Computed values

1. binding of C2H4O7P2⁴⁻ to [Cr(H2O)6]³⁺ in water to give [Cr(C2H4O7P2)(H2O)4]⁻ and 2 H2O, ligand, in any protonation state: 1-hydroxyethane-1,1-diphosphonate: ωB97M-V/SMD//B3LYP-D4 with 12 explicit outer waters (remark: this method missed its lab check; the method's mean absolute error on like measurements is 2.5 log units) log K for binding at 25 °C 22.8, standard reaction Gibbs energy at 25 °C -129.9 kJ/mol